According to TASK, Au5AgP (P4/mmm) has a calculated band gap E_g of 0.00 eV. At the HSE06 level, CuIn2Bi (R3m) (at 3 GPa) shows a calculated band gap E_g of 0.00 eV. At the GW (G₀W₀@r2SCAN) level, InSc3N4 (R3m) (+2.4% biaxial strain in the (0001) plane) shows a calculated band gap E_g of 2.58 eV. According to vdW-DF3-opt1, PbH3F2NOS (P-1) (at 0.5 GPa) has a calculated band gap E_g of 4.12 eV. At the MS2 level, Ca2VO4 (I-42d) (no spin) shows a calculated band gap E_g of 0.00 eV. At the LDA level, Al2SSe2 (Cc) shows a calculated band gap E_g of 2.40 eV. At the HSE06 level, SrZn5P4 (P-3m1) (remark: doubtful) shows a calculated band gap E_g of 0.39 eV. At the HSE06 level, Sc6GeTe4S (C2/m) shows a calculated band gap E_g of 0.00 eV. At the HISS level, CoPt3Ni2Si3 (Imm2) (+1.5% [001] uniaxial strain) shows a calculated band gap E_g of 0.00 eV. According to GW (G₀W₀@HSE06), SiSe (Imma) has a calculated band gap E_g of 1.29 eV. According to HSE03, BaCF (C2/m) has a calculated band gap E_g of 4.32 eV. According to HSE06, LiSb3O4Br2 (Amm2) has a calculated band gap E_g of 2.55 eV. According to HSE06, Ti6Ga2O (Fm-3m) has a calculated band gap E_g of 0.39 eV. At the evGW0@r2SCAN level, K2TeBrCl5 (I4mm) (-1.2% [100] uniaxial strain) shows a calculated band gap E_g of 4.14 eV. According to PBE0, Al4GeSb2Se (I-42m) (on the lattice of Ga4GeSb2Se) has a calculated band gap E_g of 1.97 eV. At the SG4 level, Nb3Ru (Pm-3n) shows a calculated band gap E_g of 0.00 eV. At the AM05 level, WAu4 (I4/mmm) shows a calculated band gap E_g of 0.00 eV. According to HSE06, MnFe6 (C2/m) (+2% [010] uniaxial strain) (remark: not the ground state; doubtful: it relaxed to a cell whose proportions differ from the given one's by over 8%) has a calculated band gap E_g of 0.00 eV. At the MS2 level, Zn2SnSiAs4 (I-42m) shows a calculated band gap E_g of 0.40 eV. At the vdW-DF level, SnHg4S2Te3 (I4mm) shows a calculated band gap E_g of 0.00 eV. According to r2SCAN, In3AlSb4 (Amm2) (at the lattice parameters of Ga3AlSb4) has a calculated band gap E_g of 0.97 eV. According to optB88-vdW, LaTaO4 (I41/a) (at 15 GPa) has a calculated band gap E_g of 4.48 eV. At the HSEsol level, TaReTe4 (Pmmn) shows a calculated band gap E_g of 0.95 eV. At the LDA level, LuZr4In (Cmmm) shows a calculated band gap E_g of 0.00 eV.